MgLi₃ (Fm3̄m), with the lattice vectors of Li₃Tl / WC / elastic constant C44 19.43 GPa / Poisson's ratio (Hill average) 0.370